{"compound": "trigonal CuFe8Ni3", "space_group": "P-3m1", "method": "EAM (force field)", "compression modulus [GPa]": 133}
{"compound": "monoclinic BaO12Sb4Sr", "space_group": "P2/m", "method": "HSE06@PBE", "calculated minimum direct band gap [eV]": 4.488}
{"compound": "L12 Au3Ni", "system": "2 GPa", "method": "PBE", "average Fermi velocity [10⁵ m/s]": 4.498}
{"compound": "rhombohedral C2TaW", "space_group": "R-3m", "system": "biaxially strained by -1.5% in the (10-10) plane", "method": "PET-MAD-S 1.6 (machine-learned potential)", "E_strained − E_unstrained [meV per atom]": 6.440, "mean in-plane normal stress in the tension-positive convention [GPa]": -6.770}
{"compound": "orthorhombic ordered WS1.5Te0.5", "space_group": "Pmc21", "system": "-3.6% [100] uniaxial strain", "method": "PBE+D3(BJ)", "mean atomic volume [Å3/atom]": 19}
{"compound": "ordered W0.5Mo0.5S2", "system": "atomically thin sheet, uniaxial Δa/a0 = -1.5%, with a the shortest lattice vector", "method": "SCAN", "conduction band minimum below the vacuum level [eV]": 4.2}
{"compound": "tetragonal O6RbV2Y", "space_group": "P4/mmm", "method": "PBE", "DOS(EF) [states/eV per atom]": 0.308, "spin polarisation near the Fermi level [%]": 75.78, "largest single-site spin moment (m_max) [μB]": 0.749}
{"compound": "trigonal AlBIn4N6", "space_group": "P3m1", "system": "4 GPa", "method": "HSE06@PBE", "calculated bandgap energy [eV]": 1.1}
{"compound": "CsCl-type AlNi", "system": "under biaxial strain of +1.6% in the (110) plane, other dimensions fixed", "method": "PBEsol", "remark": "without LO-TO splitting", "highest optical phonon frequency at Γ [cm^-1]": 295}
{"compound": "GeSe", "system": "sheet, +6% biaxial strain in its plane", "method": "PBE", "conduction-band effective mass [m_0]": 0.33}
{"compound": "h-NSc", "space_group": "P63/mmc", "method": "PBE", "calculated minimum direct band gap [eV]": 1.162, "expt.": "NSc (rock-salt, Fm-3m): smallest direct gap = 2.1 eV"}
{"compound": "orthorhombic ordered CrSe0.5Te0.5", "space_group": "Amm2", "system": "biaxially strained by -1.5% in the (100) plane", "method": "PBEsol", "distance from chromium to the furthest atom in its first coordination sphere [Å]": 2.771, "(100) out-of-plane strain [%]": 1.840}
{"compound": "Ni2GeSi", "space_group": "P21/m", "system": "+2% uniaxial strain along [010], other dimensions held", "method": "PBE", "density of electronic states g(E) within roughly 0.2 eV on either side of the Fermi level [states/eV per atom]": 0.315, "E_strained − E_unstrained [meV per atom]": 3.169, "stress along the uniaxial loading direction (positive for tension) [GPa]": 3.793}
{"compound": "TiSnO4", "space_group": "Pnc2", "system": "-2.4% uniaxial strain along [010]", "method": "PBE", "mean atomic volume [Å3/atom]": 11}
{"compound": "orthorhombic B2In2W", "space_group": "Imm2", "method": "rSCAN", "density of electronic states g(E) within roughly 0.2 eV on either side of the Fermi level [states/eV per atom]": 0.310}
{"compound": "orthorhombic ordered Ta1.5Nb0.5O5", "space_group": "Amm2", "system": "biaxially strained by -3.6% in the (001) plane", "method": "PBEsol", "conduction-band effective mass [m_0]": 1.25}
{"compound": "MoSeTe", "system": "sheet, +3% biaxial strain in its plane", "method": "SevenNet-0 (machine-learned potential)", "softest optical mode frequency at q = 0 (negative if unstable) [cm^-1]": 90.62}
{"compound": "Sn3Ge5", "space_group": "Pm", "method": "r2SCAN", "formation enthalpy [eV/atom]": 0.1}
{"compound": "rhombohedral Ga2N7Sc5", "space_group": "R-3m", "system": "biaxially strained by +1.5% in the (0001) plane", "method": "PBE", "(0001) out-of-plane strain [%]": -0.653}
{"compound": "hexagonal Cu10LaNa", "space_group": "P6/mmm", "system": "cell parameters taken from NaLaPd10", "method": "PBEsol", "density of electronic states g(E) within roughly 0.4 eV on either side of the Fermi level [states/eV per atom]": 0.434}
{"compound": "hexagonal BrNTi2", "space_group": "P-6m2", "method": "r2SCAN", "density of electronic states g(E) within roughly 0.2 eV on either side of the Fermi level [states/eV per atom]": 0.462, "average Fermi velocity [10⁵ m/s]": 3.076}
{"compound": "rhombohedral Al2Ga2LuO12Sc3", "space_group": "R3", "system": "uniaxial [0001] strain of +2.4%, laterally clamped", "method": "SevenNet-0 (machine-learned potential)", "softest optical mode frequency at q = 0 (negative if unstable) [cm^-1]": 109.8}
{"compound": "LuInGa2O6", "space_group": "P-3m1", "method": "PBEsol", "hole conductivity effective mass (directional harmonic mean) [m_0]": 1.991, "Voigt–Reuss–Hill shear modulus [GPa]": 78.82, "Young's modulus (Voigt–Reuss–Hill average) [GPa]": 207.3, "C11 [GPa]": 279.0, "C12 [GPa]": 140.5, "C13 [GPa]": 143.2}
{"compound": "cubic AlMn", "space_group": "Pm-3m", "method": "PBE", "density of electronic states g(E) within roughly 0.2 eV on either side of the Fermi level [states/eV per atom]": 0.976, "average Fermi velocity [10⁵ m/s]": 2.673, "spin polarisation near the Fermi level [%]": -81.57, "largest single-site spin moment (m_max) [μB]": 1.847, "expt.": "AlMn (τ, P4/mmm): ordered moment = 1.94 μB (for Mn)"}